First-principles data

At the transition-state theory on HSE06-D3(BJ)//r²SCAN+rVV10 with a ωB97M-V cluster correction level, the etch step (*Ge)2Si(OH)2 + H2O(g) → (*Ge)Si(OH)3 + *GeH (H2O breaking the Si-Ge back bond; once the site has reacted with 1 H2O) on H-covered Si0.5Ge0.5(100) surface (2×1, 1 H on each dimer atom) (at the Si that starts bonded to O at 1.64, O at 1.65, Ge at 2.38 and Ge at 2.39 Å, whose 2.38 Å bond breaks, 1.22 nm² cell) (remark: r2SCAN+rVV10 missed its lab check on barriers; one random arrangement of the alloy) shows a log₁₀[r(1 Torr, 25 °C)/s⁻¹] for reaction from the gas phase (r per free site) of -11.1, a log₁₀[r(1 Torr, 250 °C)/s⁻¹] for reaction from the gas phase (r per free site) of -5.6, a log₁₀[r(1 Torr, 600 °C)/s⁻¹] for reaction from the gas phase (r per free site) of -2.6, a log10(k/s⁻¹) for barrier crossing from the adsorbed state at 25 °C of -7.1, a log10(k/s⁻¹) for barrier crossing from the adsorbed state at 250 °C of 1.0 and a log10(k/s⁻¹) for barrier crossing from the adsorbed state at 600 °C of 5.3.